First-principles data

[the free ion's multiplets] PrBi7Ti6O24 (P1, No. 1): free-ion μ_eff of the f ion at 300 K = 3.6 μB
[the free ion's multiplets] U3Sb4 (I-43d, No. 220): free-ion μ_eff of the f ion at 300 K = 3.7 μB
[the free ion's multiplets] Eu3InO (Pm-3m, No. 221): free-ion μ_eff of the f ion at 300 K = 7.9 μB
[the free ion's multiplets] cubic perovskite BaNpO3: free-ion μ_eff of the f ion at 300 K = 3.8 μB
[the free ion's multiplets] Gd3AlO6 (Cmc21): free-ion μ_eff of the f ion at 300 K = 7.9 μB